First-principles data

Task: estimate the rev-vdW-DF2 result for Ta(CH<sub>3</sub>)(NH<sub>3</sub>)Cl<sub>2</sub>* → Ta(NH<sub>3</sub>)Cl<sub>2</sub>* + CH<sub>3</sub>* on the N-terminated ε-TaN(10-11) surface.
Answer: breaking Ta-C bond distance at the TS 3.03 Å, modulus of the imaginary harmonic frequency of the transition structure on a rigid slab 64 cm^-1, Q<sub>ads</sub>^TS (Bader, net) -0.22 e and ZPE difference between transition state and initial state -0.06 eV

Q: What does r2SCAN give for an O atom (neighbours Ga at 1.86 Å (which has 4 O), Zn at 1.97 Å (4 O), In at 2.04 Å (5 O); 3.13 Å from the defect) at an O vacancy (charge 0; the missing O was bonded to 1 In and 2 Ga; nearest metals Ga at 1.5 Å, Ga at 1.6 Å, In at 2.3 Å, Zn at 3.1 Å and Ga at 3.4 Å) in a-InGaZnO (In:Ga:Zn = 1:1:2) (remark: such values missed their lab check; a learned potential made the glass)?
A: The oxygen-17 quadrupolar coupling C_Q is 5.65 MHz and the asymmetry η<sub>Q</sub> of the quadrupole coupling tensor is 0.41.

Task: estimate the r2SCAN+rVV10 result for the reaction HBr(g) → Br(surface) + 1/2 H2(g) on Br/Mo(110) with 14.3 Br atoms nm⁻² adsorbed on the originally clean surface (0.84 nm² slab cell) (remark: this method missed its lab check; a rebuilt layer, which a real surface needn't reach).
Answer: integral reaction energy at this coverage, averaged from zero coverage -1.32 eV

Task: estimate the optB88-vdW//rev-vdW-DF2 result for the gas-to-solid reaction forming one NbSi<sub>2</sub>(s) from NbI<sub>5</sub>(g) and 13/4 SiH<sub>2</sub>Cl<sub>2</sub>(g), with 5/4 SiI<sub>4</sub>(g) and 13/2 HCl(g) as by-products (remark: this method missed its lab check, putting depositions too far uphill).
Answer: E<sub>elec</sub>(products) − E<sub>elec</sub>(reactants) 3.92 eV, Δ<sub>r</sub>G at 200 °C, p<sub>i</sub> = 1 bar for every gas 1.89 eV, Δ<sub>r</sub>G at 300 °C, p<sub>i</sub> = 1 bar for every gas 1.49 eV and Δ<sub>r</sub>G at 400 °C, p<sub>i</sub> = 1 bar for every gas 1.09 eV

Task: estimate the r2SCAN+rVV10 result for perovskite-type PbTiO<sub>3</sub> ((001) film at +1% biaxial strain, space group Amm2) (remark: not checked against measurements).
Answer: average Pb bond length 2.687 Å, shortest Pb–ligand distance 2.422 Å, Pb-site ECoN 9.1, greatest distance of any Pb atom from its ideal site 0.40 Å, average Ti bond length 1.923 Å and shortest Ti–ligand distance 1.837 Å

Task: estimate the DD-PBE0 on HSE06 geometries result for an As-on-Ga antisite in GaAs (charge +1, spin 1/2, about Td symmetry, nucleus: Ga with 4 As at 2.45 to 2.46 Å, 6.13 Å from the atom with the most spin, mean of 12 alike).
Answer: N↑ − N↓ in the atom's Voronoi cell 0.005 electrons

Task: estimate the HSE06 ΔSCF on r2SCAN+rVV10 geometries result for a C atom (in a molecule with no bond to the surface; bonded to 3 H and C; one of 2 alike) of intact adsorbed iPrOH on (101) surface of α-cristobalite SiO<sub>2</sub> with a single-silanol density of 4.9 nm⁻² (surface concentration Γ = 0.61 nm⁻²) (remark: not checked against measurements).
Answer: core-level C 1s binding-energy shift (relative to C bonded to 3 H and C in gaseous iPrOH) 0.16 eV

Q: What does ωB97M-V//ωB97X-D3(BJ) give for the gas-phase dissociative ionization e⁻ + IrCp(CNMe) → Ir(CNMe)⁺ + Cp + 2 e⁻ (CNMe: methyl isocyanide) (remark: not checked against measurements; a ground state's spin is unsure)?
A: The thermochemical threshold E<sub>th</sub>(0 K) is 10.31 eV.